Calculations on CoSe2V in P-4m2 with DFT-HSE06 yield a calculated E_gap of 0.00 eV.
With r²SCAN+rVV10, we obtain for C10H18OS4 in P21 a mean C Bader volume of 8.5 Å3, a mean H Bader volume of 6.1 Å3, a mean O Bader volume of 17.4 Å3 and a mean S Bader volume of 26.7 Å3.
Calculations on Er6MnTe2 in P-62m with r²SCAN+rVV10 yield a mean atomic volume of 26.0 Å³/atom.
Calculations on AuBa2In in P21/m with DFT-r2SCAN yield a principal component of the electric field gradient at the indium site of 5.85 ×10²¹ V/m², an asymmetry parameter of the electric field gradient at In of 0.12, an In NQCC (absolute value) of 109 MHz and a highest In NQR frequency of 18.2 MHz.